{"formula": "Y5Zn2Se2", "sg": "Cmce", "xc": "r²SCAN", "mean Bader basin volume V_Bader of Y [Å^3]": 18.1, "mean Bader basin volume V_Bader of Zn [Å^3]": 30.8, "mean Bader basin volume V_Bader of Se [Å^3]": 33.2}
{"formula": "Ni2FeTi3(PO4)6", "sg": "R3", "xc": "r²SCAN+U", "shortest P–O bond length [Å]": 1.48, "shortest Ti–O bond length [Å]": 1.86, "shortest Fe–O bond length [Å]": 2.00, "shortest Ni–O bond length [Å]": 2.09}
{"formula": "Ba2LaSbO6", "sg": "C2/m", "xc": "r²SCAN", "m*_DOS (electrons) [m_0]": 0.65, "conduction-band effective DOS at room temperature [per cm³]": 1.3e+19, "energy separation between the two lowest conduction bands [eV]": 1.11, "mh* [m_0]": 4.8, "hole density-of-states effective mass [m_0]": 12, "effective valence band density of states (300 K) [per cm³]": 1e+21}
{"formula": "Zr3PtC", "sg": "Imma", "xc": "r²SCAN", "mean ε2 over 800–2500 nm (interband only, no Drude term)": 26}
{"formula": "Ta2NbIr", "sg": "Fm-3m, No. 225", "xc": "r²SCAN", "unscreened free-electron (Drude) plasma energy [eV]": 3.38, "ħω of the lowest plasmon [eV]": 15.23, "Q_LSP (−ε′/ε″) at 633 nm": 0.19, "absorptance averaged over the solar spectrum in the opaque limit [%]": 35, "daylight transmittance of a 10 nm film [%]": 12, "mean ε2 over 800–2500 nm (interband only, no Drude term)": 53}
{"formula": "La3Pt3Bi4", "sg": "I-43d, No. 220", "xc": "r²SCAN+rVV10", "magnitude of CQ(Bi) [MHz]": 459, "highest ν_NQR(Bi) [MHz]": 76.5}
{"formula": "Sr5Ag2In", "sg": "I4/mcm, No. 140", "xc": "r²SCAN", "mean Bader basin volume V_Bader of Sr [Å^3]": 26.2, "mean Bader basin volume V_Bader of Ag [Å^3]": 44.5, "mean Bader basin volume V_Bader of In [Å^3]": 73.3}
{"formula": "Pt2ZnAl3", "sg": "Pmc21", "xc": "r²SCAN", "reflectance dip wavelength [nm]": 530, "reflectance at the dip [%]": 44}
{"formula": "NbWMoCr", "sg": "F-43m, No. 216", "xc": "r²SCAN", "mean Bader basin volume V_Bader of Nb [Å^3]": 14.0, "mean Bader basin volume V_Bader of W [Å^3]": 18.2, "mean Bader basin volume V_Bader of Mo [Å^3]": 16.3, "mean Bader basin volume V_Bader of Cr [Å^3]": 12.2}
{"formula": "SrRh2Si2", "sg": "Fddd, No. 70", "xc": "r²SCAN", "E_form [eV per atom]": -1.0}
{"formula": "SrFeAl11", "sg": "C2/m, No. 12", "xc": "r²SCAN", "total magnetic moment per atom [μB per atom]": 0.0}
{"formula": "Cs3NaBe2F8", "sg": "P-3m1, No. 164", "xc": "HSE", "theoretical band gap Eg [eV]": 9.0}